{"compound": "FeIn2Se4", "space_group": "I-4", "system": "Cu substituting for Fe, 1 in 5", "method": "PBEsol", "substitution energy E_sub [eV]": -0.53}
{"compound": "TiMnRuSn", "space_group": "F4̄3m", "system": "(110) facet, 8.7-Å-thick slab", "method": "PBEsol+DMFT", "maximum PM-phase persistent d-shell moment [μB]": 3.362, "largest instantaneous d-electron local moment [μB]": 3.530}
{"compound": "Ga₂Al₆N₇P", "space_group": "P3m1", "method": "PBEsol", "DOS within ~0.4 eV of EF [states/eV per atom]": 0.079}
{"compound": "TaMo2ReSe8", "space_group": "Pmm2", "system": "Sb substituting for Mo (site 2 of 2), 1 in 4", "method": "HSE06", "total spin moment per cell [μB]": 0.764, "largest on-site spin moment [μB]": 0.426}